Computed values

We ran r2SCAN on the Ti-Pd-In compound TiPd2In in P4/mmm and found that its in-plane ρλ product is 13.81 10⁻¹⁶ Ω m² and its (ρλ)_c is 30.90 10⁻¹⁶ Ω m².
We ran PBEsol on the Zr-Hf-Ru compound ZrHfRu2 in P4/mmm (at the lattice parameters of ZrTaRu2) and found that its in-plane ρλ product is 15.30 10⁻¹⁶ Ω m² and its (ρλ)_c is 14.29 10⁻¹⁶ Ω m².
We ran PBEsol on the V-W compound V2W in I4/mmm (at the lattice parameters of Nb2W) and found that its in-plane ρλ product is 5.624 10⁻¹⁶ Ω m² and its (ρλ)_c is 10.59 10⁻¹⁶ Ω m².
When Hf2ZrAg in P4/mmm (on the lattice of Hf2NbAg) is calculated with r2SCAN, the in-plane ρλ product is 7.320 10⁻¹⁶ Ω m² and the (ρλ)_c is 14.43 10⁻¹⁶ Ω m².
We ran r2SCAN on V in P6/mmm and found that its in-plane ρλ product is 7.539 10⁻¹⁶ Ω m² and its (ρλ)_c is 4.099 10⁻¹⁶ Ω m².
When the ruthenium silicide Ru3Si in P4/mmm is calculated with PBEsol, the in-plane ρλ product is 7.355 10⁻¹⁶ Ω m² and the (ρλ)_c is 9.957 10⁻¹⁶ Ω m².
We ran r2SCAN on the barium iridium arsenide BaIrAs2 in R-3m and found that its in-plane ρλ product is 15.15 10⁻¹⁶ Ω m² and its (ρλ)_c is 31.82 10⁻¹⁶ Ω m².
We ran PBEsol on the Ca-Zn-Ga compound CaZnGa3 in I-4m2 and found that its in-plane ρλ product is 15.58 10⁻¹⁶ Ω m², its (ρλ)_c is 37.63 10⁻¹⁶ Ω m², its VRH Poisson's ratio is 0.245, its polycrystalline longitudinal sound velocity is 4.553 km s⁻¹, its transverse wave speed cT in a polycrystalline solid is 2.647 km s⁻¹ and its θD^el is 329.3 K.
We ran PBEsol on the Ti-W-Ga compound TiW2Ga in P4/mmm and found that its in-plane ρλ product is 10.41 10⁻¹⁶ Ω m² and its (ρλ)_c is 13.81 10⁻¹⁶ Ω m².
When the Zr-Au-Al compound ZrAuAl in P-6m2 is calculated with r²SCAN+rVV10, the in-plane ρλ product is 16.96 10⁻¹⁶ Ω m² and the (ρλ)_c is 10.76 10⁻¹⁶ Ω m².
When the Ir-Ni compound IrNi in P4/mmm is calculated with r²SCAN+rVV10, the in-plane ρλ product is 4.798 10⁻¹⁶ Ω m² and the (ρλ)_c is 5.238 10⁻¹⁶ Ω m².
When the calcium gold silicide Ca2Au3Si in R-3m is calculated with PBEsol, the in-plane ρλ product is 15.26 10⁻¹⁶ Ω m², the (ρλ)_c is 11.48 10⁻¹⁶ Ω m², the VRH Poisson's ratio is 0.322, the polycrystalline longitudinal sound velocity is 3.816 km s⁻¹, the transverse wave speed cT in a polycrystalline solid is 1.954 km s⁻¹ and the θD^el is 241.7 K.
When In2NAs in R3m is calculated with r2SCAN, the in-plane ρλ product is 49.01 10⁻¹⁶ Ω m² and the (ρλ)_c is 104.2 10⁻¹⁶ Ω m².
When fcc Ag ((111)-plane biaxial strain: +3%) is calculated with PBEsol, the in-plane ρλ product is 8.690 10⁻¹⁶ Ω m², the (ρλ)_c is 8.292 10⁻¹⁶ Ω m² and the ⟨σ∥⟩ (tension positive) is 4.962 GPa.
We ran r2SCAN on V2CSn in R-3m and found that its in-plane ρλ product is 7.651 10⁻¹⁶ Ω m² and its (ρλ)_c is 13.37 10⁻¹⁶ Ω m².
When the titanium palladium sulfide TiPdS2 in P-6m2 is calculated with r2SCAN, the in-plane ρλ product is 17.18 10⁻¹⁶ Ω m² and the (ρλ)_c is 12.61 10⁻¹⁶ Ω m².